Cr at a Σ3(110) twist GB in bcc Mo, one solute atom per 0.84 nm²
functional: RPBE
remark: only its sign in r2SCAN was checked against measurements
Rice-Wang change in work of separation per solute atom, solute at its most stable site on either fracture surface (negative if embrittling): 0.04 eV